TaSi$_{4}$N$_{7}$ [F$\bar{4}$3m] by r2SCAN meta-GGA -> net magnetic moment 0.00 μB/atom
Cs$_{3}$CuMgSF$_{4}$ [P2$_{1}$/m] by r2SCAN meta-GGA -> net magnetic moment 0.00 μB/atom
Tl3BeCl5 [I4/mcm] by r²SCAN+rVV10 -> net magnetic moment 0.00 μB/atom
Cu$_{19}$O$_{20}$ [P$\bar{1}$] by r²SCAN+U+rVV10 -> net magnetic moment 0.00 μB/atom